DFT results

LiSr₂MnH₆ (space group Fm3̄m), share: 20 by PBE0 with 20% exact exchange -> band gap by PBE0 with 20% exact exchange 3.47 eV